With r2SCAN, we obtain for tetragonal SmMn₄Al₈ (I4/mmm, tetragonal) a field gradient Vzz (Mn) of -3.10 ×10²¹ V/m², a field gradient's asymmetry (Mn) of 0.54, a quadrupole coupling size (Mn) of 24.7 MHz and a highest NQR line (Mn) of 7.06 MHz.
Calculations on monoclinic Na₂Ce₂US₆ (C2/m, monoclinic) with r2SCAN+rVV10 yield a field gradient Vzz (Na) of -0.23 ×10²¹ V/m², a field gradient's asymmetry (Na) of 0.29, a quadrupole coupling size (Na) of 0.570 MHz and a highest NQR line (Na) of 0.289 MHz.
Calculations on K2NaTiF6 (Immm) with r2SCAN+U yield a field gradient Vzz (K) of -0.28 ×10²¹ V/m², a field gradient's asymmetry (K) of 0.28, a quadrupole coupling size (K) of 0.410 MHz, a highest NQR line (K) of 0.208 MHz, a field gradient Vzz (Na) of -0.076 ×10²¹ V/m² and a field gradient's asymmetry (Na) of 0.20.
Calculations on monoclinic FrNH₂ (P2₁/m, monoclinic) with r2SCAN yield a field gradient Vzz (Fr) of -6.41 ×10²¹ V/m², a field gradient's asymmetry (Fr) of 0.32, a field gradient Vzz (N) of -7.50 ×10²¹ V/m², a field gradient's asymmetry (N) of 0.78, a quadrupole coupling size (N) of 3.71 MHz and a highest NQR line (N) of 3.50 MHz.